crystal	space group	theory	density of states at the Fermi energy [per eV per atom]
Co₅B₂P	I4/mcm	r2SCAN	0.47
WV₂Ti	Fm-3m	r2SCAN	0.93